First-principles data

- SrPd₄Bi₂ (space group #136): DFT-PBEsol (remark: without LO-TO splitting) highest phonon wavenumber at q = 0 (without LO–TO splitting) 176 1/cm
- AuAg₆Zn₂ (space group #12): DFT-PBEsol (remark: without LO-TO splitting) highest phonon wavenumber at q = 0 (without LO–TO splitting) 191 1/cm
- Ba₃Ga₂Ge₂ (space group #71): PET-OMat-S (machine-learned potential) (remark: without LO-TO splitting) highest phonon wavenumber at q = 0 (without LO–TO splitting) 215 1/cm
- MnIr2Co (space group I-4m2): MACE-MPA-0 (machine-learned potential) (remark: without LO-TO splitting) highest phonon wavenumber at q = 0 (without LO–TO splitting) 205 1/cm
- Ti₆CN₃ (space group #11): PET-OMat-S (machine-learned potential) (remark: without LO-TO splitting) highest phonon wavenumber at q = 0 (without LO–TO splitting) 610 1/cm
- Pt₄Cu₃Sn (space group #139): DFT-PBEsol (remark: without LO-TO splitting) highest phonon wavenumber at q = 0 (without LO–TO splitting) 226 1/cm
- ordered In₀.₂Ga₀.₈As (space group #119): DFT-PBEsol (remark: without LO-TO splitting) highest phonon wavenumber at q = 0 (without LO–TO splitting) 268 1/cm
- Pb₂HfRuO₆ (space group #87): DFT-PBEsol (remark: without LO-TO splitting) highest phonon wavenumber at q = 0 (without LO–TO splitting) 782 1/cm